Computed values

formula  space group  theory  remark  e-ph coupling parameter for 0.05 excess electrons per atom using the r²SCAN functional  Allen-Dynes logarithmic average frequency ωln for n-type doping of 0.05 carriers per atom, calculated with r2SCAN [meV]  r2SCAN-based critical temperature for superconductivity in anisotropic theory under n-type doping of 0.05 electrons per atom [K]  Tc at 0.05 e/atom electron doping (r2SCAN) [K]
CuLaOS  No. 129  r²SCAN  the doped crystal may be unstable  0.91  9.5  6.9  6.3
ReTe2  P-1  r²SCAN  -  0.22  15.9  0.0  0.0
hexagonal GeSb4Te7  No. 164  r²SCAN  -  1.27  6.3  7.9  7.9
Bi2O2Te  No. 139  r²SCAN  -  0.363  12.2  0.3  0.3
BaCaPb  Pnma  r²SCAN  -  0.42  8.0  0.5  0.5
CdGaNO  No. 29  r²SCAN  -  0.275  21.6  0.0  0.0